Simulation summary

[DFT (PBEsol)] perovskite cesium cadmium fluoride: lowest ω_opt(Γ) (< 0 if imaginary) = 75.98 cm^-1, average ε∞ = 2.706, static refractive index n(0) averaged over directions = 1.645, signed birefringence (nε − nω) = 0.000
[r²SCAN+rVV10] NbW2Mo3 in Cmm2, +1.5% biaxial strain in the (010) plane: theoretical band gap = 0.0 eV
[MACE-MPA-0 (machine-learned potential)] PtPd2NiSi4 in Pm (remark: without LO-TO splitting): highest optical phonon frequency at Γ = 374 cm^-1
[MACE-MPA-0 (machine-learned potential)] Sn4SSe3 in Pmmm: G_VRH = 19.79 GPa, Hill-averaged Young's modulus = 52.41 GPa